Computed values

* Ni2MnSe3 (space group P63/mmc, No. 194): r²SCAN linear response, mean field mean-field T_N from linear-response exchange constants 706 K